DFT results

Cs<sub>2</sub>TlMnCl<sub>6</sub>, thin film exposing the (110) face, around 8 Å in thickness, indices relative to the ordered structure's axes, outermost Cl exchanged for I; LDA; D(E) averaged from about 0.2 eV below to about 0.2 eV above E<sub>F</sub>: 0.201 states/eV per atom; spin polarization near the Fermi level: 83.55 %; maximum local spin moment: 3.869 μ_B